Computed values

[MACE-MPA-0 (machine-learned potential)] CoRhAl (P3m1): heat of formation = -0.27 eV per atom